Task: estimate the r2SCAN meta-GGA result for hexagonal Na6CdO4 (P6_3mc).
Answer: D_calc 3.34 g/cm³, formation energy ΔEcp relative to the most competing phases 38 meV per atom and atomisation energy per atom 3.05 eV per atom

Task: estimate the r2SCAN+rVV10 result for anti-CdI2-type dititanium oxide.
Answer: spin polarization of the current (negative for minority spin) 0.0 %, rms group velocity of electrons at the Fermi energy 4.68 10⁵ m/s, smallest principal plasma frequency 3.21 eV, bulk resistivity times mean free path, ρ0λ 16.2 10⁻¹⁶ Ω m², best-axis resistivity scaling figure of merit ρ0 × λ 11.3 10⁻¹⁶ Ω m² and resistivity scaling figure of merit ρ0 × λ (worst axis) 20.8 10⁻¹⁶ Ω m²

Q: What does r2SCAN meta-GGA give for hexagonal gallium(II) sulfide?
A: The D_calc is 3.75 g/cm³, the formation energy ΔEcp relative to the most competing phases is -94 meV per atom and the atomisation energy per atom is 3.67 eV per atom.
Experiment gives it a density of 3.86 g/cm³ (298 K).

Q: What does HSE06 hybrid DFT give for tetragonal CaCuF4 (I4/mcm)?
A: The calculated lowest direct bandgap is 5.69 eV.